{"compound": "La2YCl3", "space_group": "C2/m", "method": "rVV10", "average distance d_avg from Y to the 3 nearest atoms [Å]": 2.737, "average distance d_avg from La to the 3 nearest atoms [Å]": 2.958}